DFT results

Q: What does r²SCAN+rVV10 give for triclinic C₉H₆N₂OS₂ (P1̄)?
A: The splitting of the top two valence bands is 0.09 eV.

Q: What does r²SCAN+rVV10 give for trigonal Ca1 Cd2 Sb2 (P3̄m1)?
A: The splitting of the top two valence bands is 0.00 eV.